crystal & system & functional & remark & result \\
\hline
Mg on Mo's site in amorphous Mo2C & mean over sites & r²SCAN & not checked against measurements; a learned potential made the glass; only 2 sites gave a value; sites were chosen for an easy hop of the host's atom & solute–vacancy binding energy for an adjacent Mo vacancy (positive = attraction) 0.49 eV; vacancy exchange barrier with a neighboring Mo vacancy 0.24 eV; ΔQ relative to Mo self-diffusion (ΔE$_m$ − E$_b$, vacancy mechanism, E$_b$ > 0 for attraction) -1.41 eV \\
Be_Mo substitutional defect in amorphous MoN & mean over sites & PBEsol on r²SCAN geometries & not checked against measurements; a learned potential made the glass; some hops differ from the host atom's; only 1 site gave a value; sites were chosen for an easy hop of the host's atom & solute–vacancy binding energy for an adjacent Mo vacancy (positive = attraction) 0.64 eV; ΔQ relative to Mo self-diffusion (ΔE$_m$ − E$_b$, vacancy mechanism, E$_b$ > 0 for attraction) -0.99 eV \\